With BEEF-vdW, we obtain for the (101) surface plane of V2Co2Zn in #127 (9.9 Å thick film) a calculated E_g of 0.00 eV.
With PBEsol+DMFT, we obtain for Be_Fe in LiLa2FeO6 in #148 (1-in-4 replacement) (remark: not the ground state) a largest local d moment surviving at long times in the paramagnet of 2.859 μB and a maximum short-time (τ = 0) d-shell moment of 3.122 μB.